formula  symmetry  system  theory  remark  result
TiSn3S8  P3m1  Cl at the S position (site 7 of 8), 1-in-24 replacement  r2SCAN+rVV10  doubtful  total spin moment per cell 0.297 μ_B; largest single-site spin moment (m_max) 0.065 μ_B
K3FeO2  P41212  N at the O position, 1-in-8 replacement  PBEsol+SOC  -  total spin moment per cell 9.032 μ_B; largest single-site spin moment (m_max) 2.741 μ_B; maximum on-site orbital magnetic moment (absolute value) 0.030 μ_B
TcCl3  R-3m  Se at the Cl position (site 2 of 3), 1-in-18 replacement  rVV10  doubtful: it relaxed to a cell whose proportions differ from the given one's by over 8%  total spin moment per cell 1 μ_B; largest single-site spin moment (m_max) 0.426 μ_B
LaNi2O4  C2/c  Ba substituting for La, 1 in 4  r²SCAN  -  total spin moment per cell 5 μ_B; largest single-site spin moment (m_max) 0.694 μ_B
cubic antiperovskite Ca3GeO  Pm-3m  Ti at the Ca position, 1-in-24 replacement  r²SCAN  -  total spin moment per cell 2 μ_B; largest single-site spin moment (m_max) 1.400 μ_B
Li7VN4  P42/nmc  neutral vacancy on the vanadium sublattice, simulation box of 48 atoms  WC  -  total spin moment per cell 5 μ_B; largest single-site spin moment (m_max) 0.727 μ_B
YSiTe3  P-31m  Sb at the Te position, 1-in-18 replacement  r2SCAN+D3(BJ)  -  total spin moment per cell 1 μ_B; largest single-site spin moment (m_max) 0.270 μ_B
BeZnTe2  P-4m2  neutral vacancy on the Zn sublattice, simulation box of 32 atoms  r2SCAN+D3(BJ)  doubtful: the moment doesn't fit the electron count, so bands are partly filled on this k-mesh  total spin moment per cell 0.889 μ_B; largest single-site spin moment (m_max) 0.087 μ_B
Ca3Al2O6  I4/mmm  P at the O position (next to 1 Al), 1-in-30 replacement  PBEsol+D3  -  total spin moment per cell 1 μ_B; largest single-site spin moment (m_max) 0.550 μ_B
TlCoB2O6  R-3  Mn substituting for Co, 1 in 4  LDA+U  doubtful: the cells may be in different spin or electronic states, so their differences needn't come from the stated change  total spin moment per cell 14 μ_B; largest single-site spin moment (m_max) 3.027 μ_B
rock-salt MgSe  Fm-3m  vanadium at the Mg position, 1-in-16 replacement  GGA-PBEsol  -  total spin moment per cell 2.999 μ_B; largest single-site spin moment (m_max) 2.524 μ_B
GaAl3BAs5  R3m  Zn at the Ga position, 1-in-4 replacement  DD-RSH-CAM  doubtful  total spin moment per cell 0.000 μ_B; largest single-site spin moment (m_max) 0.000 μ_B